{"formula": "orthorhombic SnPbS2", "sg": "Amm2", "case": "(001)-plane biaxial strain: -1%", "xc": "rVV10", "calculated band gap E_g [eV]": 0.50, "observed": "unstrained SnPbS2 (Pnma): optical gap = 1.05 eV"}
{"formula": "orthorhombic HgCd3Te4", "sg": "Pmm2", "xc": "r2SCANh", "calculated band gap E_g [eV]": 1.15, "observed": "Cd0.75Hg0.25Te (alloy, F-43m): optical gap = 1.03 eV (film, electrodeposited, annealed at 300 C, optical absorption)"}
{"formula": "trigonal CrCdTlF6", "sg": "P312", "xc": "sX-LDA", "calculated band gap E_g [eV]": 4.85}
{"formula": "CaTlInPbBr6", "sg": "R3", "xc": "r2SCAN", "heat of formation [eV per atom]": -1.46}